Computed values

At the r2SCAN+rVV10 level, Fm-3m Ag(110) on Pm-3m CoAl(110), fit 2 shows a work of separation of 2.48 J/m², a shortest distance across of 2.57 Å and a contact potential of -0.713 eV.